Crystal  Space group  Theory  Result
Y4Pd15In  P4/mmm, tetragonal  DFT-r2SCAN  reflectivity for light of wavelength 450 nm 57 %; reflectivity for light of wavelength 550 nm 52 %; reflectivity for light of wavelength 633 nm 48 %; reflectivity for light of wavelength 650 nm 47 %
C12H26N8O10Pt  P-1, triclinic  r2SCAN+rVV10  bulk/shear modulus ratio 2.11; speed of sound (longitudinal) 3.61 km s⁻¹; shear-wave speed cs 1.95 km s⁻¹; mean sound speed 2.17 km s⁻¹; characteristic Debye temperature Θ 313 K; amorphous limit of the lattice thermal conductivity 0.98 W/mK
Na4PdTi3S8  Pm, monoclinic  DFT-r2SCAN  volume 18.5 Å³ per atom
ScTi2GaN  P4/mmm, tetragonal  DFT-r2SCAN  volume 14.7 Å³ per atom